Calculated properties

r²SCAN predicts that ScFeSi (Pnma) has an electronic density of states at the Fermi level N(E_F) of 0.41 per eV per atom.

r²SCAN predicts that Ca2NiSi2 (C2/m) has an average volume of calcium atoms by Bader partitioning of 14.2 Å3, an average volume of nickel atoms by Bader partitioning of 18.8 Å3 and an average volume of silicon atoms by Bader partitioning of 26.7 Å3.

r²SCAN predicts that Y2Pt2Al (Immm) has an Y 4d PDOS per atom integrated over occupied states of 2.0, a centroid of the occupied Y 4d PDOS (E_F = 0) of -2.72 eV, a Pt 5d PDOS per atom integrated over occupied states of 9.0, a centroid of the occupied Pt 5d PDOS (E_F = 0) of -3.93 eV, an Al 3p PDOS per atom integrated over occupied states of 2.4 and a centroid of the occupied Al 3p PDOS (E_F = 0) of -2.94 eV.

r²SCAN+rVV10 gives C12H8MnN10 (P-1) a mean Bader charge on manganese atoms of 1.58 e, a mean Bader charge on carbon atoms of 0.77 e, a mean Bader charge on nitrogen atoms of -1.17 e and a mean Bader charge on hydrogen atoms of 0.12 e.

r²SCAN gives Y3Ag4Ge4 (Immm) an intensity reflection coefficient at 450 nm of 49 %, an intensity reflection coefficient at 550 nm of 47 %, an intensity reflection coefficient at 633 nm of 47 % and an intensity reflection coefficient at 650 nm of 48 %.

r²SCAN predicts that Cs2BiPuO6 (Fm-3m) has a density of states effective mass for electrons of 22 m_e, a N_c at 300 K of 2.7e+21 cm^-3, an energy of the next same-spin conduction band above the lowest conduction band of 0.00 eV, an effective mass of a hole (m*_h) of 2.6 m_e, a density of states effective mass of holes of 2.4 m_e and a valence band effective density of states N_v at 300 K of 9.2e+19 cm^-3.

r²SCAN+rVV10 gives CsHgAl2Cl8 (R-3) a minimum Al–Cl interatomic distance of 2.15 Å, a minimum Hg–Cl interatomic distance of 3.00 Å and a minimum Cs–Cl interatomic distance of 3.59 Å.

r²SCAN predicts that CaRh2Ga2 (P4/nmm) has an absorption cross section per unit volume of a small sphere in water from 400 to 700 nm of 22 μm²/μm³ and an absorption cross section per unit volume of a small sphere in water from 700 to 1350 nm of 5.0 μm²/μm³.

r²SCAN predicts that Ba2InHfO6 (Fm-3m) has an intensity reflection coefficient at 450 nm of 7 %, an intensity reflection coefficient at 550 nm of 4 %, an intensity reflection coefficient at 633 nm of 3 % and an intensity reflection coefficient at 650 nm of 2 %.

r²SCAN+rVV10 gives ordered Sr4As0.5P2.5 (I-4) an As-site V_zz of 3.26 ×10²¹ V/m², an EFG asymmetry parameter η at the As site of 0.00, a modulus of the arsenic nuclear quadrupole coupling e²Qq/h of 24.5 MHz and a highest pure quadrupole resonance frequency of arsenic of 12.3 MHz.

r²SCAN+U predicts that V2O4(OH) (C2/m) has a density of states effective mass for electrons of 1.7 m_e, a N_c at 300 K of 5.8e+19 cm^-3, an energy of the next same-spin conduction band above the lowest conduction band of 0.19 eV, an energy separation to the opposite-spin conduction band minimum of 0.84 eV, an effective mass of a hole (m*_h) of 2.7 m_e and a density of states effective mass of holes of 2.1 m_e.

r²SCAN predicts that Ti8PtAu3 (P4/mmm) has a lightness (L*) of 81, a color coordinate a* of -3, a CIELAB b* of 2 and a C* value in CIELAB color space of 4.

r²SCAN gives HfFe (Pm-3m) a maximum spin moment within an atomic sphere of 0.92 μB.

r²SCAN gives MnAuGa (Immm) a Ga 4p PDOS per atom integrated over occupied states of 2.7 and a centroid of the occupied Ga 4p PDOS (E_F = 0) of -4.07 eV.

r²SCAN gives Zr2In5 (P4/mbm) an average volume of zirconium atoms by Bader partitioning of 17.4 Å3 and an average volume of indium atoms by Bader partitioning of 26.2 Å3.

r²SCAN predicts that Mg3Zn4Ga2 (C2/m) has a shear modulus of 26.9 GPa, a Young's modulus of elasticity of 70.8 GPa, a Poisson ratio of 0.32, a D_calc of 5.10 g/cm3, an incompressibility K of 61.7 GPa and a universal elastic anisotropy index of 2.5.

r²SCAN+rVV10 gives Ca4LaY3Se8 (R-3m) a ΔH_f of -2.19 eV per atom.

HSE gives CsPt(HF2)F4 (C2) a calculated band-gap energy of 4.50 eV.

r²SCAN gives BaCaAg (Pmm2) a ΔH_f of -0.15 eV per atom.

r²SCAN+U shifted to the HSE06 gap predicts that Nb4VO12 (P1) has a long-wavelength index of refraction of 2.22, an optical permittivity ε_opt of 4.92, a real part of the complex refractive index at 589 nm of 2.29, a long-wavelength birefringence of 0.120, a birefringence at 589 nm of 0.133 and an Abbe number V_d of 22.

r²SCAN+U gives NiC2O4 (P21/c) a bulk modulus divided by modulus of rigidity of 1.46, a longitudinal elastic wave velocity (v_l) of 6.12 km s⁻¹, a transverse elastic wave velocity v_t of 3.66 km s⁻¹, an average elastic wave velocity v_m of 4.05 km s⁻¹, a Debye characteristic temperature of 563 K and a minimum lattice thermal conductivity κ_min of 1.6 W/(m K).

r²SCAN+U predicts that Bi25FeO39 (R3) has a saturation magnetic polarisation J_s of 0.054 T.

HSE predicts that Cu2ScCrO4 (P-3m1) has a maximum absolute local magnetic moment on Cr (atomic-sphere integration) of 2.54 μB.

r²SCAN predicts that BaZn5 (P6/mmm) has an average volume of barium atoms by Bader partitioning of 25.8 Å3 and an average volume of zinc atoms by Bader partitioning of 18.4 Å3.